{"formula": "Zr8Co2N", "sg": "C2/m", "xc": "DFT-r2SCAN", "volume per atom [Å³/atom]": 18.9}
{"formula": "Bi2NiO6", "sg": "P42/mnm", "xc": "DFT-HSE06", "volume per atom [Å³/atom]": 12.4}
{"formula": "Ti2NiB2", "sg": "P4/mbm", "xc": "DFT-r2SCAN", "volume per atom [Å³/atom]": 10.3}
{"formula": "PaV3O6", "sg": "R3", "xc": "r²SCAN+rVV10", "volume per atom [Å³/atom]": 11.4}